formula; system; theory; remark; result
a-SiO₂ surface at a coverage of 4.1 OH/nm²; band of the O-H stretch of weakly hydrogen-bonded OH bonded to Hf and Si (one mode per cell) at the reacting site after the step O-H* + O-Hf(OH)3* → (O)2Hf(OH)2* + H2O (earlier: HfCl4 binds at O-H and loses Cl as HCl, then H2O replaces the grafted group's Cl with OH, releasing HCl (three times)), slab model with a cell area of 1.5 nm²; r2SCAN+rVV10; "such values missed their lab check in r2SCAN+rVV10; one small patch, and a learned potential made the glass; the product may have lower forms"; "ν̃_harm 3694 1/cm; ν̃_harm with H replaced by ²H 2688 1/cm"
otherwise hydrogen-saturated 2×1 silicon (001) surface; band of the symmetric Si-H stretch of SiH3 bonded to Si (one mode per cell) at the reacting site after the step Si2H6(g) → SiH3* + SiH3* (at the two atoms of one dimer (bare Si and bare C)), slab model with a cell area of 2.4 nm²; DFT-PBEsol; the product may have lower forms; ν̃_harm 2121 1/cm